Simulation summary

rutile (titania), F on the O site neighboring an O-site vacancy (F_O–V_O), net charge +3 e / r²SCAN (remark: such values missed their lab check) / initial-state O 1s binding-energy shift from the perfect crystal (one atom 4.8 Å from the defect's centre) 0.44 eV / initial-state O 1s binding-energy shift from the perfect crystal (one atom 5.2 Å from the defect's centre) 0.20 eV